First-principles data

HISS run on CaS2O6 [R3], free-standing 2D crystal, 1L finished: ionization energy = 9.90 eV
HSEsol run on BiCuS2(11-20) slab [R-3m], 10.4 Å thin film finished: ionization energy = 5.42 eV
HSE run on CsInBr3 [Fm-3m], (110) surface, 8.0 Å film finished: ionization energy = 6.28 eV
r²SCAN run on alpha-ThCl4(101) slab, 11.5 Å thin film finished: ionization energy = 8.60 eV
BEEF-vdW run on InSeF [C2/m], free-standing 2D crystal, 1L finished: ionization energy = 6.39 eV
LDA run on SnCu2Br6 [R-3], free-standing 2D crystal, layer count 3 finished: ionization energy = 6.10 eV
r²SCAN run on TiCuTlTe3(010) slab [P21/m], 3.9 Å thin film finished: ionization energy = 5.50 eV
GGA-PBEsol run on B8 BaO(10-10) slab, 9.7 Å thin film finished: ionization energy = 1.83 eV; vs experiment: BaO (Fm-3m): ionisation energy 5 eV (photoemission threshold)
GGA-PBEsol run on AgScTe2(001) slab [P-421m], 9.1 Å thin film finished: ionization energy = 5.34 eV
WC run on ZnMgSe2(010) slab [Pmc21], 21.3 Å thin film finished: ionization energy = 5.87 eV
HSE run on Cd3SeTe2(010) slab [Cc], 13.5 Å thin film finished: ionization energy = 5.85 eV
PBEsol+D3(BJ) run on Ga2PSb [Cm], (010) surface, 10.2 Å film finished: ionization energy = 4.84 eV
optB88-vdW run on La2CrO6 [C2/c], (001) surface, 4.0 Å film finished: ionization energy = 5.57 eV
rVV10 run on HfZrS2Se2 [C2/m], sheet, 1 layer finished: ionization energy = 6.02 eV
r²SCAN run on TlAcSe2(10-10) slab [R-3m], 13.0 Å thin film finished: ionization energy = 4.72 eV
TM run on In2CuSe3Cl(010) slab [Cm], 10.2 Å thin film finished: ionization energy = 5.35 eV
LDA run on MoWSSe3 [Pmc21], free-standing 2D crystal, 1L (remark: doubtful) finished: ionization energy = 5.77 eV
HSE run on SrV3O8 [C2/m], (100) surface, 8.6 Å film finished: ionization energy = 6.68 eV
HSE06+D3(BJ) run on Bi4Sb2S2Te7 [P1], free-standing 2D crystal, layer count 2 (remark: doubtful) finished: ionization energy = 5.65 eV
r²SCAN run on TiLu2MgO6(010) slab [P21/c], 11.1 Å thin film finished: ionization energy = 6.32 eV
HSE run on ZnSnF6 [R-3], (10-10) surface, 6.0 Å film finished: ionization energy = 10.22 eV
LDA run on GeP [P-3m1], free-standing 2D crystal, 1L finished: ionization energy = 6.02 eV
HSE run on CsO4Br(001) slab [I41/amd], 14.8 Å thin film finished: ionization energy = 8.55 eV
GGA-PBEsol run on Rb2HOBr(010) slab [P21/m], 6.6 Å thin film finished: ionization energy = 4.36 eV
GGA-PBEsol run on Bi2Ba4O(100) slab [I4mm], 5.2 Å thin film finished: ionization energy = 2.29 eV
LDA run on CdGePAs(010) slab [Cc], 16.5 Å thin film finished: ionization energy = 5.34 eV
r²SCAN run on WSe2, free-standing 2D crystal finished: ionization energy = 5.33 eV
HSE12s run on PbTi2O5 [Pmmn], (100) surface, 3.7 Å film finished: ionization energy = 7.57 eV
HSEsol run on SnInTe [R-3m], free-standing 2D crystal, layer count 2 finished: ionization energy = 5.10 eV
GGA-PBEsol run on LaTl5Te4 [C2/m], (010) surface, 4.6 Å film finished: ionization energy = 4.72 eV
HSE run on Pb6Se5Te(10-10) slab [P-3m1], 7.5 Å thin film finished: ionization energy = 5.39 eV
r²SCAN run on KClF6(11-20) slab [R-3], 3.7 Å thin film finished: ionization energy = 8.42 eV